Formula, Case, Functional, Remark, Result
clean TiN (100) facet, "reaction Si2Cl6 → Si(SiCl3)Cl2* + Cl* at a full inhibitor layer of butanethiol (bound by BuSH → C4H9S* + ½ H2; 5.6 per nm²), less one molecule per cell,, in-plane cell area 1.78 nm², pressure of the gas 10 Pa", transition-state theory on optB88-vdW//r2SCAN+rVV10, "not checked against measurements; a product has no bond to the surface, and might desorb; from a constrained structure, not a true saddle; includes a rearrangement of the surface; other bonds change too; the inhibitors move aside, over an unknown barrier; the reference layer relaxed to a lower form; the top may be a constrained point on the way into the layer; with estimated vibrations", log10 of the reverse rate constant in s⁻¹ (400 °C) 5.7
bare copper(111), "reaction [C6H6N]* + SiH(NMe2)3 → NMe2* + [C6H6N]SiH(NMe2)2 (SiH(NMe2)3 = tris(dimethylamino)silane) at a full inhibitor layer of aniline (bound by aniline → C6H6N* + ½ H2; 5.4 per nm²), in-plane cell area 1.48 nm², pressure of the gas 10 Pa", transition-state theory on optB88-vdW//r2SCAN+rVV10, "not checked against measurements; a higher saddle may lie on the way; a surface atom is drawn up, over an unknown barrier; an inhibitor lifts off the surface, over an unknown barrier; from a constrained structure, not a true saddle; with estimated vibrations", Arrhenius activation energy of the reaction from the adsorbed state (250 °C) 1.78 eV; log10 of the rate constant of the reaction from the adsorbed state in s⁻¹ (250 °C) -5.0; log10 of the reverse rate constant in s⁻¹ (250 °C) 6.5; log10 of the reaction probability per collision (250 °C) -18.5
bare ruthenium(0001), "reaction Ru(EtCp)2 → C14H17Ru* + H* (by C-H scission; Ru(EtCp)2 = bis(ethylcyclopentadienyl)ruthenium) at a full inhibitor layer of CF3C2H4SH (bound by CF3C2H4SH → C3H4SF3* + ½ H2; 5.7 per nm²), less one molecule per cell,, in-plane cell area 1.57 nm², pressure of the gas 10 Pa", transition-state theory on r2SCAN+rVV10, not checked against measurements; assumes that the H is carried off; the reference layer relaxed to a lower form; with estimated vibrations, "log10 of the net rate per site in s⁻¹, ignoring competing reactions (150 °C) -9.2; log10 of the net rate per site in s⁻¹, ignoring competing reactions (250 °C) -7.8; log10 of the net rate per site in s⁻¹, ignoring competing reactions (350 °C) -6.8"
a-HfO2 (6.7 OH/nm²), "reaction O-[C2H6ClSi]* + Hf(NMe2)4 → O-Hf(NMe2)3* + [C2H6ClSi]NMe2 (Hf(NMe2)4 = tetrakis(dimethylamido)hafnium) at a full inhibitor layer of dichlorodimethylsilane (bound by SiMe2Cl2 + H* → SiC2H6Cl* + HCl; 3.3 per nm²), A = 1.19 nm² per cell", rev-vdW-DF2//r2SCAN+rVV10, not checked against measurements; a higher saddle may lie on the way; an unconfirmed saddle; one patch of a glass that a learned potential made, transition-state energy (relative to the separated reactants) 0.94 eV; activation barrier (from the adsorbed state) 1.50 eV
NH2-terminated α-cristobalite SiO2(101) (4.9 NH2/nm²), "Mo(CO)6 adsorbed, A = 1.63 nm² per cell", optB88-vdW//r2SCAN+rVV10, "not checked against measurements; the slab has a lower form; the surface is metastable, as it has a lower form", molecular adsorption energy (negative if bound) -0.62 eV
bare tungsten(110), "reaction Mo(CO)6 → Mo(CO)5* + CO* at a full inhibitor layer of trimethoxy(phenyl)silane (bound by SiPh(OMe)3 → SiC9H13O3* + ½ H2; 1.3 per nm²), less one molecule per cell,, in-plane cell area 1.48 nm², pressure of the gas 10 Pa", transition-state theory on r2SCAN+rVV10, not checked against measurements; an upper limit; with estimated vibrations, log10 of the reaction probability per collision (250 °C) 0.0